Computed values

Crystal  Space group  System  Functional  Remark  CBM effective mass [m_e]  lab value
Mg3Cd2Zn3O8  Cm  -  DFT (LDA)  -  0.18  -
Ba2TlPCl2  P-6m2  +4.5% biaxial strain in the (0001) plane, other dimensions held  DFT (LDA)  -  0.29  -
monoclinic CaNbVO6 (calcium niobium vanadium oxide)  Cm  +1.5% shear strain between [010] and [100]  DFT-PBEsol  doubtful  2.47  -
rhombohedral ordered AlAs0.75Sb0.25  R3m  -1% uniaxial strain along [0001]  DFT-r2SCAN  -  0.32  -
monoclinic selenium  P21  -  DFT (LDA)  doubtful  0.18  -
monoclinic Zn2HfZrN4 (zinc hafnium zirconium nitride)  P2/m  -  TASK  doubtful  0.56  -
SrCaCu4O4  I-4m2  +2.25% shear strain between [100] and [001]  DFT-r2SCAN  doubtful: the cells may differ in a second way, such as a distortion that only some of them made, so their differences needn't come from the stated change  0.34  -
Pb3In2O6  I4/mmm  -  TM  doubtful  0.47  -
Mg2YSbO6  R3  on the lattice of Mg2YBiO6  rSCAN  -  0.44  -
zircon-type LuVO4  I41/amd  -3% biaxial strain in the (001) plane  DFT-PBEsol  -  1.07  -
triclinic C6H10INO2  P-1  -  r²SCAN+D3(BJ)  -  3.34  -
Hg2Zn6S7Se  P3m1  -  DFT-HSE06  -  0.17  -
rhombohedral CaPbTl2Se2Br2  R3m  -  rev-vdW-DF2  -  0.53  -
triclinic K2SrZn2Se3S  P-1  -  DFT-PBEsol  doubtful: it relaxed to a cell whose proportions differ from the given one's by over 8%  0.22  -
BiGaCl6  R-3  -  DFT-PBEsol  -  0.96  -
BaAl2ZrO6  R32  -  MS1  -  1.25  -
triclinic Li2GeTe3  P1  -  WC  -  0.50  -
rhombohedral Pb2ScBiO6 (lead scandium bismuth oxide)  R-3  +1.5% uniaxial strain along [0001], other dimensions held  DFT-HSE06  -  0.55  -
In2Mg2O5  P-3m1  -  r²SCAN+rVV10  -  0.28  -
trigonal SnPbMg2Se2Te2  P3m1  -2% biaxial strain in the (0001) plane  DFT-PBEsol  -  0.39  -
cubic LiNbPtZn intermetallic  F-43m  -  LAK  -  0.26  -
tetragonal tungsten trioxide  P-421m  +1% biaxial strain in the (110) plane  DFT-r2SCAN  doubtful  0.36  unstrained WO3 (P21/c): electron mass 0.9 m_e (298 K, approximate value)
HfV2WO10  P4  at 10 GPa  DFT-PBEsol  doubtful  1.38  -
KLaHfTiO6  F-43m  -  TASK  doubtful  0.75  -
hexagonal gadolinium scandate  P63/mmc  -  mTASK  -  0.93  -
monoclinic ScGa2AlN4 (scandium gallium aluminum nitride)  Pm  +6.75% shear strain between [100] and [010]  DFT (LDA)  -  0.28  -
monoclinic Pb6H18F2N2Pd  C2/m  -  r²SCAN+rVV10  -  0.51  -
triclinic SrCaTi4O10 (strontium calcium titanium oxide)  P1  -3% biaxial strain in the (100) plane, other dimensions held  WC  -  1.09  -
ScHI2  R3m  -  LDA+U  -  1.03  -
La2Zr2O7  Fd-3m  +2% biaxial strain in the (001) plane  HISS  -  0.79  -
vacancy-ordered double perovskite cesium tellurium bromide  -  +0.75% uniaxial strain along [001]  DFT-r2SCAN  -  0.46  -
tetragonal Li2BeSnSe4 (lithium beryllium tin selenide)  I-4  -  DFT (LDA)  -  0.27  -